Calculated properties

* trigonal Te [P3121], (0001) surface, 10.0 Å film: DFT (PBEsol) surface energy 0.48 J/m²
* Fe2CoNi2 [I4mm], (110) surface, 3.5 Å film: MEAM (force field) surface energy 2.05 J/m²
* orthorhombic ZrVSi2 [Pmn2_1, orthorhombic], (100) surface plane, 3.7 Å thick film: DFT (PBE) (remark: doubtful: it includes the strain energy of another functional's geometry) surface energy 1.81 J/m²
* orthorhombic ordered PdSi0.5Ge0.5 [Pmc2_1, orthorhombic], (010) surface plane, 12.3 Å thick film: DFT (PBE) (remark: doubtful: it includes the strain energy of another functional's geometry) surface energy 1.39 J/m²